Computed values

compound & space group & theory & result \\
\hline
TlAg2RhCl8 & P2/m & r2SCAN+rVV10 & electron mass (at 5° from [101]) 0.46 m_e; electron mass (at 8° from [10−1]) 1.4 m_e; electron mass (along b) 1.5 m_e \\
K2AuSbCl6 & P1 & r2SCAN+rVV10 & electron mass (at 19° from [11−1]) 0.87 m_e; electron mass (at 27° from the normal to the ab plane) 1.5 m_e; electron mass (at 22° from the normal to the ac plane) 1.8 m_e \\